Li3W4O4(PO4)5 [Cc, #9] was studied in r2SCAN+U, where its bulk modulus equals 66 GPa.

Within r2SCAN, Hf3Ni4Ge2Si2 [Immm] is found to have a bulk modulus of 181 GPa.

Mg2CdZn2Se5 [Imm2, #44] was studied in r2SCAN, where its bulk modulus equals 55 GPa.

Sc4AsTe3 [Cmmm, #65] was studied in PBEsol, where its bulk modulus equals 73 GPa.

Within r2SCAN, Ca3Co2O7 [Cmc21, #36] is found to have a bulk modulus of 158 GPa.

Within r2SCAN, HfCo3Si2 [C2/m, #12] is found to have a bulk modulus of 193 GPa.

ZrPt8 [I4/mmm, #139] was studied in r2SCAN+rVV10, where its bulk modulus equals 267 GPa.

Within r2SCAN+rVV10, K2HfBr6 [P21/c] is found to have a bulk modulus of 15 GPa.

Within r2SCAN+rVV10, Sm3GaO6 [Cmc21] is found to have a bulk modulus of 149 GPa.

Within r2SCAN+rVV10, LiHg2GaS4 [I-42m] is found to have a bulk modulus of 54 GPa.

Mn2Ir [I4/mmm, #139] was studied in r2SCAN, where its bulk modulus equals 136 GPa.

LaNi2Cu3 [P6/mmm, #191] was studied in r2SCAN, where its bulk modulus equals 126 GPa.

Within r2SCAN+rVV10, Tl2LaAg2Te4 [C2/m] is found to have a bulk modulus of 31 GPa.

Within r2SCAN, Cu3In3O8 [C2/m, #12] is found to have a bulk modulus of 150 GPa.

HfTi2Al4 [I4/mmm] was studied in r2SCAN, where its bulk modulus equals 120 GPa.

NbMo2O8 [P-3m1, #164] was studied in r2SCAN, where its bulk modulus equals 37 GPa.